First-principles data

1. TiPtS4 (space group P-3m1, no. 164), neutral Pt vacancy, 24-site supercell, all Δμ = 0 relative to the elemental phases: PET-OMAD-S (machine-learned potential) (remark: doubtful: it includes the strain energy of another functional's geometry) energy of formation 3.98 eV